At the LDA level, Hf2Mo2CN3 (space group No. 156) (remark: doubtful) shows a density of states within about 0.4 eV of the Fermi level of 0.608 states/eV per atom. At the PBE level, Ta3Nb3C2N4 (space group Pmm2) (1 + 1 superlattice) shows a density of states within about 0.4 eV of the Fermi level of 0.383 states/eV per atom. According to WC, Ni2GeSi (space group No. 26) has a density of states within about 0.4 eV of the Fermi level of 0.286 states/eV per atom. According to LAK, hexagonal TaB2 has a density of states within about 0.4 eV of the Fermi level of 0.329 states/eV per atom. According to r²SCAN, Zr2TaTiSi4 (space group No. 6) (superlattice period 2 + 2) has a density of states within about 0.4 eV of the Fermi level of 0.383 states/eV per atom. According to PBE, rock-salt ZrN (space group Fm-3m) has a density of states within about 0.4 eV of the Fermi level of 0.336 states/eV per atom. At the WC level, TiPdPtNiSi4 (space group No. 6) (superlattice period 1 + 1) (remark: doubtful: the average over energy may be far from the value at the Fermi level itself, and can even change the other way) shows a density of states within about 0.4 eV of the Fermi level of 0.541 states/eV per atom. At the r²SCAN level, Ga2NP (space group P3m1) shows a density of states within about 0.4 eV of the Fermi level of 0.061 states/eV per atom. At the AM05 level, Ag2CuAuPd2Sn2 (space group No. 6) (superlattice period 1 + 1) (remark: doubtful: it relaxed to a cell whose proportions differ from the given one's by over 8%) shows a density of states within about 0.4 eV of the Fermi level of 0.363 states/eV per atom. At the PBE level, Pt3PdGe4 (space group Pm) shows a density of states within about 0.4 eV of the Fermi level of 0.272 states/eV per atom. According to r²SCAN, ZrTiSe4 (space group No. 164) (superlattice period 1 + 1) has a density of states within about 0.4 eV of the Fermi level of 0.186 states/eV per atom. At the PBEsol level, YHfC4 (space group No. 47) shows a density of states within about 0.4 eV of the Fermi level of 0.200 states/eV per atom. According to PBEsol, InGaPBi (space group No. 156) has a density of states within about 0.4 eV of the Fermi level of 0.316 states/eV per atom. At the LDA level, SnNi3 (space group No. 59) shows a density of states within about 0.4 eV of the Fermi level of 0.760 states/eV per atom. At the PBEsol level, CsKNa2Au4 (space group No. 47) (superlattice period 1 + 1) shows a density of states within about 0.4 eV of the Fermi level of 0.144 states/eV per atom. At the PW91 level, BaLaSi4 (space group P6/mmm) shows a density of states within about 0.4 eV of the Fermi level of 0.574 states/eV per atom.